iridium (space group Fm-3m), H diffusing interstitially, at the top of the highest barrier on the 3D diffusion pathway, 3 Ir neighboring H by r2SCAN meta-GGA → shortest hydrogen-iridium distance 1.69 angstrom, H offset from the nearest ideal Ir position 1.57 angstrom, hydrogen hopping distance 1.67 angstrom